Computed values

With DFT-LDA, we obtain for an α-In2Se3-type monolayer of In2S3 at the transition state of uniform reversal with its dipole opposite to the polar form's (the polar form is taken with its fourfold metal below and sixfold above, in an applied vertical field D/ε0, positive upward, atoms held fixed) (remark: not checked against measurements) an energy relative to its polar form at 2 V/nm of 23.16 meV per 5-atom cell.
Calculations on an α-In2Se3-type monolayer of Ga2Se3 at the transition state of uniform reversal with its dipole like the polar form's (the polar form is taken with its fourfold metal below and sixfold above, in an applied vertical field D/ε0, positive upward, atoms held fixed) with DFT-LDA (remark: not checked against measurements) yield an energy relative to its polar form at 2 V/nm of 78.77 meV per 5-atom cell.